Simulation summary

Calculations on Sr2MgPt3Si4 (P-4m2) with r²SCAN yield a ratio of absorption cross-section to particle volume for a small sphere suspended in water at wavelengths of 400 to 700 nm of 30 μm²/μm³ and a ratio of absorption cross-section to particle volume for a small sphere suspended in water at wavelengths of 700 to 1350 nm of 6.3 μm²/μm³.
With r²SCAN, we obtain for Ca3Pd4Si2 (C2/m) a ratio of absorption cross-section to particle volume for a small sphere suspended in water at wavelengths of 400 to 700 nm of 27 μm²/μm³ and a ratio of absorption cross-section to particle volume for a small sphere suspended in water at wavelengths of 700 to 1350 nm of 5.7 μm²/μm³.